{"compound": "tetragonal MgCdZn2O4", "space_group": "I-42m, tetragonal", "system": "neutral Mg-on-Zn antisite defect, 32-atom simulation cell", "method": "DFT-PBEsol", "calculated maximum bandgap in the neighbourhood of the Fermi energy [eV]": 0.930, "calculated occupied-unoccupied gap [eV]": 0.930}
{"compound": "cubic NbW", "space_group": "Fd-3m, cubic", "system": "(111)-oriented surface, 18.5 Å thick", "method": "HISS", "calculated E_gap [eV]": 0.0}
{"compound": "orthorhombic Ta11Ru", "space_group": "Immm, orthorhombic", "system": "(001)-oriented surface, 6.9 Å thick", "method": "hybrid DFT (HSE06)", "electronic density of states near the Fermi level (within about 0.2 eV) [states/eV per atom]": 0.923}
{"compound": "rhombohedral In2PbBr6", "space_group": "R3, rhombohedral", "system": "neutral Cu at an interstitial site, 36-atom simulation cell", "method": "DFT (r2SCAN)", "M_tot per cell [μB]": 1, "largest local magnetic moment (spin contribution) [μB]": 0.360}
{"compound": "hexagonal Hf2PdAl3", "space_group": "P63/mmc, hexagonal", "system": "Si replacing Al, 1 of 18 replaced", "method": "DFT (r2SCAN)", "electronic density of states near the Fermi level (within about 0.4 eV) [states/eV per atom]": 0.720}
{"compound": "rhombohedral SnGe3", "space_group": "R-3, rhombohedral", "system": "(10-10)-oriented surface, 9.0 Å thick", "method": "DFT (r2SCAN)", "mean nearest-neighbour distance [Å]": 2.544, "z_max − z_min of the slab's atomic positions [Å]": 7.877, "shortest interatomic contact [Å]": 2.478}
{"compound": "Mg3H4Si2O9", "space_group": "P31m", "system": "sheet, 1 layer", "method": "HSE06+D3", "remark": "doubtful", "ionization energy [eV]": 5.5}
{"compound": "monoclinic Ag4Cu", "space_group": "C2/c, monoclinic", "system": "(001)-oriented surface, 9.2 Å thick", "method": "DFT-PBEsol", "work function φ [eV]": 4.7}
{"compound": "hexagonal UPtAl", "space_group": "P-62m, hexagonal", "system": "neutral vacant Pt site (next to 3 Al and 6 U), 27-atom supercell, elemental reference states", "method": "PET-OMat-S (machine-learned potential)", "defect formation energy [eV]": 3.0}
{"compound": "Ta3Si5C8", "space_group": "P3m1", "method": "DFT (r2SCAN)", "electronic density of states near the Fermi level (within about 0.4 eV) [states/eV per atom]": 0.279}
{"compound": "orthorhombic Ti6TaIn5", "space_group": "Cmmm, orthorhombic", "system": "(010)-oriented surface, 13.1 Å thick", "method": "hybrid DFT (HSE06)", "work function φ [eV]": 4.4}
{"compound": "tetragonal Hf6MoAl", "space_group": "I4/mmm, tetragonal", "method": "HSEsol", "calculated E_gap [eV]": 0.0}
{"compound": "Co3N", "space_group": "P6322", "system": "P substituting for N, 1 in 6", "method": "PBEsol+DMFT", "largest long-lived d-shell local moment in the paramagnetic state [μB]": 0.527, "maximum short-time (τ = 0) d-shell moment [μB]": 1.561}
{"compound": "orthorhombic Ga4Al3N7", "space_group": "Imm2, orthorhombic", "method": "DFT-PBEsol", "volume [Å³ per atom]": 11}
{"compound": "BaMg2AuZn", "space_group": "I4mm", "system": "(100) surface, 4.5 Å film", "method": "hybrid DFT (HSE06)", "remark": "doubtful", "work function φ [eV]": 2.6}
{"compound": "trigonal CaSnTeO6", "space_group": "P312, trigonal", "system": "(11-20)-oriented surface, 5.3 Å thick", "method": "r2SCAN+D3(BJ)-ATM", "ionization energy [eV]": 7.3}